Simulation summary

Q: What does r2SCAN give for CaTiPd6 (P4/mmm)?
A: The absolute value of eQV_zz/h at the titanium nucleus is 1.86 MHz and the highest Ti NQR frequency is 0.399 MHz.

Q: What does r2SCAN give for Na2LiBe2F7 (P-421m)?
A: The absolute value of eQV_zz/h at the lithium nucleus is 0.028 MHz, the highest Li NQR frequency is 0.014 MHz, the V_zz(Be) is 0.36 ×10²¹ V/m², the EFG asymmetry parameter η at the Be site is 0.57, the absolute value of eQV_zz/h at the beryllium nucleus is 0.455 MHz and the highest Be NQR frequency is 0.239 MHz.